Computed values

crystal; space group; functional; CBM effective mass [m₀]
K2Ag(CO3)2; C2/m; DFT-r2SCAN; 0.62